oxygen on +0.8%-strained Pd_ML/Ru(0001)
functional: RPA (VASP)
oxygen adsorption energy (θ = 1/4 ML): -0.901 eV
differential O adsorption energy from 1/4 to 1/2 ML: -0.0753 eV
energy of adsorption of additional oxygen from 1/2 up to 1 monolayer coverage: 1.26 eV

P in a void on the film side of the a-Zr0.50Si0.50/Si interface (sample 2, site 2, coordinated by 3 Zr and 3 Si)
functional: HSE06 (VASP, unrelaxed)
segregation energy ΔE_seg vs. bulk: -0.0879 eV
change in electron Schottky barrier height: 0.0286 eV

Σ = 5 (310) coincidence-site-lattice boundary in Mo with S occupying interstitial void 1 in a 2-fold cell
functional: PET-MAD (a learned potential, grain ang: 18, relaxed ang: 13)
energy of segregation per defect: -2.66 eV
grain boundary expansion: 0.508 Å

loss of SiO from H3Si–OSiF
functional: CCSD(T) at the basis limit
activation barrier: 1.844 eV
energy of reaction: 1.752 eV